Computed values

DFT-PBE run on CdAlGaSe₄ (C2, no. 5) (remark: doubtful: it includes the strain energy of another functional's geometry) finished: mixing energy relative to CdGa₂Se₄ and CdAl₂Se₄ in the I4̄ structure = 0.410 meV atom⁻¹